orthorhombic Pt3PdSi2 (C222, No. 21)
functional: r2SCAN
min. optical phonon freq. at Γ (imag. as negative): 90.11 cm^-1

orthorhombic TaPt2 (Cmcm, No. 63)
functional: HSE06
min. optical phonon freq. at Γ (imag. as negative): 49.26 cm^-1

orthorhombic CsBrF2 (Pnnm, No. 58)
functional: r2SCAN
min. optical phonon freq. at Γ (imag. as negative): 25.17 cm^-1
average ε∞: 2.274
zero-frequency electronic refractive index (directional average): 1.508

tetragonal SrMgPtGe2 (I-4m2, No. 119), +2.25% equibiaxial strain in (001)
functional: HSE06
min. optical phonon freq. at Γ (imag. as negative): 61.81 cm^-1

hexagonal MgScAu2 (P6_3/mmc, No. 194)
functional: PBEsol
min. optical phonon freq. at Γ (imag. as negative): 48.93 cm^-1
ρph(300 K) in the ab plane: 20.87 μΩ·cm
phonon-limited resistivity along the c axis at 300 K: 23.73 μΩ·cm
electron-phonon coupling strength λ: 0.344
300 K electron mean free path: 6.314 nm

La2PtAl (Amm2)
functional: PET-MAD-S 1.6 (machine-learned potential)
min. optical phonon freq. at Γ (imag. as negative): 41.24 cm^-1

Ca4BiTe2Br (I4/mmm)
functional: PBEsol
min. optical phonon freq. at Γ (imag. as negative): 48.70 cm^-1

triclinic ordered Si0.625Ge0.375 (P1, No. 1)
functional: PBEsol
min. optical phonon freq. at Γ (imag. as negative): 101.7 cm^-1

CsScS2 (R-3m)
functional: PET-MAD-S 1.6 (machine-learned potential)
min. optical phonon freq. at Γ (imag. as negative): 67.22 cm^-1

tetragonal Zr2AuAg (P4mm, No. 99)
functional: PBEsol
min. optical phonon freq. at Γ (imag. as negative): 109.3 cm^-1
ρph(300 K) in the ab plane: 14.28 μΩ·cm
phonon-limited resistivity along the c axis at 300 K: 16.21 μΩ·cm
electron-phonon coupling strength λ: 0.253
300 K electron mean free path: 9.493 nm

Al5C3N (P63mc), +3% biaxial strain in the (10-10) plane
functional: r2SCAN
min. optical phonon freq. at Γ (imag. as negative): 80.62 cm^-1
average ε∞: 6.658
zero-frequency electronic refractive index (directional average): 2.580

monoclinic YWN3 (Pm, No. 6)
functional: PET-OMat-S (machine-learned potential)
min. optical phonon freq. at Γ (imag. as negative): 153.9 cm^-1

cubic ZrCo3B (Pm-3m, No. 221)
functional: HSE12s
min. optical phonon freq. at Γ (imag. as negative): 155.7 cm^-1

cubic SbRh3 (Pm-3m, No. 221)
functional: BEEF-vdW
min. optical phonon freq. at Γ (imag. as negative): 113.3 cm^-1

trigonal Sn2GeSe3 (P3m1, No. 156), +1.6% equibiaxial strain in (11-20)
functional: r2SCAN
min. optical phonon freq. at Γ (imag. as negative): 38.74 cm^-1

orthorhombic NbV2C (Cmcm, No. 63)
functional: PBEsol
min. optical phonon freq. at Γ (imag. as negative): 176.5 cm^-1

rhombohedral MgCd2ZnTe4 (R3m, No. 160)
functional: PBEsol
min. optical phonon freq. at Γ (imag. as negative): 24.30 cm^-1

monoclinic Ta2WO8 (Cm, No. 8), lattice fixed to that of V2WO8
functional: r2SCAN
min. optical phonon freq. at Γ (imag. as negative): -100.8 cm^-1
average ε∞: 4.427
zero-frequency electronic refractive index (directional average): 2.104

Nb2V3Al (R-3m), +1.2% biaxial strain in the (11-20) plane
functional: r2SCAN
min. optical phonon freq. at Γ (imag. as negative): 134.2 cm^-1

rhombohedral In5Ga2Sb3As4 (R3m, No. 160)
functional: BEEF-vdW
min. optical phonon freq. at Γ (imag. as negative): 23.15 cm^-1

rhombohedral AlBAs2 (R3m, No. 160), at a pressure of 10 GPa
functional: r2SCAN
min. optical phonon freq. at Γ (imag. as negative): 50.80 cm^-1

tetragonal AgAlTe2 (I-42d, No. 122), +0.8% equibiaxial strain in (110)
functional: PBEsol
min. optical phonon freq. at Γ (imag. as negative): 32.97 cm^-1

tetragonal BaIrGe (P4/nmm, No. 129), -3% equibiaxial strain in (001)
functional: PBEsol
min. optical phonon freq. at Γ (imag. as negative): 64.35 cm^-1

orthorhombic TiMo3 (Immm, No. 71)
functional: PET-MAD-S 1.6 (machine-learned potential)
min. optical phonon freq. at Γ (imag. as negative): 177.8 cm^-1